DFT results

Formula	Case	Method	Remark	ΔE<sub>rxn</sub> (separated reactants → adsorbed products) [eV]
amorphous HfO2 with 6.7 OH per nm²	reaction Ru(acac)3 → Ru(acac)2* + acac* (Ru(acac)3 = tris(acetylacetonato)ruthenium), 2.39 nm² cell	HSE06-D3(BJ)//r2SCAN+rVV10	not checked against measurements; one patch of a glass that a learned potential made	-1.02